{"compound": "reaction Ni(EtCp)* → Ni* + (EtCp)* on Si-terminated NiSi2(111)", "method": "RPBE//rev-vdW-DF2", "forward activation barrier from the adsorbed reactant [eV]": 0.68}
{"compound": "elementary step *CHCHC → *CHCC + *H over Sc/Si-terminated ScSi(010) (lattice parameters ordered c < a < b)", "method": "optB88-vdW//rev-vdW-DF2", "remark": "the same calculation in rev-vdW-DF2 missed its lab check", "forward activation barrier from the adsorbed reactant [eV]": 1.65}
{"compound": "the reaction NH* → H* + N* on Ir(111) precovered with 5.8 NH per nm²", "system": "1.03 nm² cell", "method": "rev-vdW-DF2", "remark": "this method missed its lab check on clean surfaces' barriers; the layer rearranges into a higher form than its reference, and a lower one may exist", "forward activation barrier from the adsorbed reactant [eV]": 0.96, "activation barrier for the back reaction starting from separately adsorbed products [eV]": 0.96, "ETS(covered) − ETS(clean), both relative to the gas phase [eV]": 0.65}
{"compound": "SiHF3_ads → SiF3_ads + H_ads on silicon-terminated TiSi2(111) with the C54 structure", "method": "r²SCAN+rVV10//rev-vdW-DF2", "remark": "the same calculation in rev-vdW-DF2 missed its lab check; a pose with a barely broken bond is lower; DFT didn't follow the whole path", "forward activation barrier from the adsorbed reactant [eV]": 0.21}